[PBEsol] Ca2Cu2ZnO2S2 (I4/mmm): Debye temperature ΘD from the average sound velocity = 426.0 K
[PBEsol] Ag2Al (Cmcm): Debye temperature ΘD from the average sound velocity = 283.9 K
[r2SCAN] Hf2MoCd (P4/mmm), on the lattice of Hf2MoIn: Debye temperature ΘD from the average sound velocity = 250.3 K
[PBEsol] Au2BiSe (R-3m): Debye temperature ΘD from the average sound velocity = 148.8 K